| Compound | System | Theory | Remark | Result |
|---|---|---|---|---|
| freestanding Hf₀.₅Zr₀.₅O₂ membrane with (100) faces and 6 cation layers, derived from the antipolar orthorhombic Pbca polymorph | hkl relative to a 10.0 Å × 5.2 Å × 5.1 Å cell, alternating Hf and Zr cation planes, each surface covered with 3 H₂O per 27 Å² cell | HSE06 on r²SCAN+rVV10 geometries | not checked against measurements; some molecules are loosely bound and turn easily; sensitive to the arrangement of H | magnitude of the difference between its faces' vacuum levels 0.00 eV |
| free-standing 6-cation-layer (100) slab of body-centred tetragonal P42/mnm AlN | 2×1 slab supercell, top and bottom each binding 2 HF per 33 Å² cell, (hkl) in the 5.3 × 5.3 × 3.1 Å setting | r²SCAN on r²SCAN+rVV10 geometries | not checked against measurements; sensitive to the arrangement of H | magnitude of the difference between its faces' vacuum levels 0.00 eV |
| free-standing GeO₂(101) thin film (rutile, P42/mnm, 6 cation layers) | 2×1 slab, 2 NH replacing as many O per surface per 46 Å² cell | r²SCAN+rVV10 | not checked against measurements; sensitive to the arrangement of H | magnitude of the difference between its faces' vacuum levels 0.00 eV; change in ionisation energy from the bare film (from the bulk band edge, mean of both faces) -0.43 eV |
| free-standing brookite TiO₂ nanosheet with (210) faces and 4 cation layers | H₂O adsorbed on both surfaces at 7 per 73 Å² each, indexed to lattice parameters 9.2, 5.4 and 5.1 Å | PBEsol on r²SCAN+rVV10 geometries | not checked against measurements; some molecules are loosely bound and turn easily; sensitive to the arrangement of H | magnitude of the difference between its faces' vacuum levels 0.02 eV |
| a free-standing (210) film of 8 cation layers cut from antipolar orthorhombic (Pbca) ZrO2 | indexed on a 10.1 × 5.3 × 5.1 Å cell, with 6 H2O taken up on each face per 74 Å² cell | LDA on r²SCAN+rVV10 geometries | not checked against measurements; sensitive to the arrangement of H | magnitude of the difference between its faces' vacuum levels 0.00 eV |